Simulation summary

reactant complex of the gas-phase ligand exchange Ni(acac)2 + Al(CH3)3 → Ni(acac)(CH3) + Al(acac)(CH3)2, triplet; acac: acetylacetonate by r2SCAN-D4//ωB97X-D3(BJ) (remark: not checked against measurements; a ground state's spin is unsure) => enthalpy relative to the separated reactants at 298 K -114.5 kJ mol⁻¹
reactant complex of the gas-phase reaction Rh(Me-amd)(CO) + SiH2Cl2 → RhH(Me-amd)(SiHCl2)(CO) (oxidative addition), singlet; Me-amd: N,N'-dimethylacetamidinate by PW6B95-D3(BJ)//ωB97X-D3(BJ) (remark: not checked against measurements) => enthalpy relative to the separated reactants at 298 K -92.8 kJ mol⁻¹
the reactant complex of the gas-phase protolysis Nb(OH)3F2 + H2O → Nb(OH)4F + HF, singlet by PW6B95-D3(BJ)//ωB97X-D3(BJ) (remark: not checked against measurements) => enthalpy relative to the separated reactants at 298 K -47.7 kJ mol⁻¹
the reactant complex of the gas-phase reaction Ru(cymene) + C6H5OH → RuH(OC6H5)(cymene), triplet; second reactant: a molecular model of a phenolic hydroxyl; surface modeled: an oxidised carbon mask, or a resist; cymene: p-cymene by PW6B95-D3(BJ)//ωB97X-D3(BJ) (ωB97X-V for some structures) (remark: not checked against measurements) => enthalpy relative to the separated reactants at 298 K -109.7 kJ mol⁻¹
reactant complex of the gas-phase ligand exchange Ti(N(CH3)2)2Cl2 + BH3 → TiH(N(CH3)2)2Cl + BH2Cl, singlet state by ωB97M-V//ωB97X-D3(BJ) (remark: not checked against measurements) => enthalpy relative to the separated reactants at 298 K -32.5 kJ mol⁻¹
the reactant complex of the gas-phase protolysis Ti(OH)3I + H2O → Ti(OH)4 + HI, singlet by ωB97M-V//ωB97X-D3(BJ) (remark: not checked against measurements) => enthalpy relative to the separated reactants at 298 K -39.7 kJ mol⁻¹
pre-reaction complex of the gas-phase oxidative addition Mo(C6H6)(CO)2 + CH3CH2I → Mo(C2H5)(C6H6)I(CO)2, singlet state by r2SCAN-D4//ωB97X-D3(BJ) (remark: not checked against measurements) => enthalpy relative to the separated reactants at 298 K -110.8 kJ mol⁻¹
reactant complex of the gas-phase protolysis Cu(iPr-amd) + CH3CH(CH3)OH → Cu(CH3CH(CH3)O) + HiPr-amd, singlet; HiPr-amd: N,N'-diisopropylacetamidine, iPr-amd: N,N'-diisopropylacetamidinate by PW6B95-D3(BJ)//ωB97X-D3(BJ) (remark: not checked against measurements) => enthalpy relative to the separated reactants at 298 K -86.1 kJ mol⁻¹
product adduct in the gas-phase ligand-exchange reaction of SiH2Br2 with AlH3 to give SiH3Br and AlH2Br, singlet state by PBE0-D3(BJ)//ωB97X-D3(BJ) (remark: not checked against measurements) => enthalpy relative to the separated reactants at 298 K -114.5 kJ mol⁻¹
pre-reaction complex of the gas-phase protolysis In(CH3)3 + (CH3)3CNH2 → In((CH3)3CNH)(CH3)2 + CH4, singlet state by r2SCAN-D4//ωB97X-D3(BJ) (remark: not checked against measurements) => enthalpy relative to the separated reactants at 298 K -74.0 kJ mol⁻¹
intermediate of the gas-phase oxidative addition Rh(Me-amd)(CO) + H2S → RhH(Me-amd)(SH)(CO), singlet, with both the old and the new bonds; Me-amd: N,N'-dimethylacetamidinate by PBE0-D3(BJ)//ωB97X-D3(BJ) (remark: not checked against measurements) => enthalpy relative to the separated reactants at 298 K -113.4 kJ mol⁻¹
the reactant complex of the gas-phase oxidative addition Rh(hfac)(CO)2 + N2H4 → Rh(hfac)(NH2)2(CO)2, singlet; hfac: hexafluoroacetylacetonate by ωB97M-V//ωB97X-D3(BJ) (remark: not checked against measurements) => enthalpy relative to the separated reactants at 298 K -33.9 kJ mol⁻¹
entrance-channel complex of the gas-phase Al(OH)Cl2 + H2O → Al(OH)2Cl + HCl protolysis, singlet state by ωB97M-V//ωB97X-D3(BJ) (remark: not checked against measurements) => enthalpy relative to the separated reactants at 298 K -106.2 kJ mol⁻¹
entrance-channel complex of the gas-phase W(NH2)Cl4 + NH3 → W(NH2)2Cl3 + HCl protolysis, doublet spin state by PBE0-D3(BJ)//ωB97X-D3(BJ) (remark: not checked against measurements; strong spin-orbit coupling is left out) => enthalpy relative to the separated reactants at 298 K -102.8 kJ mol⁻¹
reactant complex of the gas-phase protolysis Pt(CH3)(cod)(OH) + H2O → Pt(cod)(OH)2 + CH4, singlet; cod: 1,5-cyclooctadiene by PW6B95-D3(BJ)//ωB97X-D3(BJ) (remark: not checked against measurements) => enthalpy relative to the separated reactants at 298 K -37.6 kJ mol⁻¹
an intermediate of the gas-phase ligand exchange Sc(MeCp)3 + Al(CH3)3 → Sc(MeCp)2(CH3) + Al(MeCp)(CH3)2, singlet, with both the old and the new bonds by PW6B95-D3(BJ)//ωB97X-D3(BJ) (remark: not checked against measurements) => enthalpy relative to the separated reactants at 298 K -49.6 kJ mol⁻¹